1. single H2O inserted into amorphous In-Ga-Zn oxide (2:1:2 cation ratio) as an intact molecule or an OH pair, mean over sites beside voids, Fermi level at the conduction band minimum, against water vapour: HSE06 (relaxed in HSE06) (remark: a learned potential made the glass; not checked against measurements, and a related check on crystals missed; without dispersion) formation energy (charge 0, as two hydroxyls) -0.68 eV, formation energy (charge 0, as a whole molecule) -0.48 eV
2. HfCl2 adsorbed on Si-terminated HfSi(210) (axes b < c < a): RPBE//rev-vdW-DF2 (remark: the same calculation in rev-vdW-DF2 missed its lab check) formation energy E_f with respect to solid hafnium and gaseous HCl and H2 -3.32 eV
3. CHCHCCHCH adsorbate on Ni-terminated δ-Ni2Si(100) (lattice axes b < a < c): optB88-vdW//rev-vdW-DF2 (remark: the same calculation in rev-vdW-DF2 missed its lab check) ΔE_form (ref. CH4(g) and H2(g)) 5.74 eV
4. SiI* on NiSi(010) (Ni/Si termination, cell with b < a < c): r2SCAN+rVV10//rev-vdW-DF2 (remark: the same calculation in rev-vdW-DF2 missed its lab check) E_form (ref. SiH4(g), HI(g), H2(g)) -1.97 eV